orthorhombic Be<sub>3</sub>ZnTe<sub>3</sub>S (Ima2) by DFT (r2SCAN) → hole mass (harmonic mean over directions) 0.329 m_e, energy relative to the R3m order 3.564 meV/atom
hexagonal Al<sub>2</sub>CuAgO<sub>4</sub> (P-6m2) by AK13 (remark: doubtful) → hole mass (harmonic mean over directions) 6.978 m_e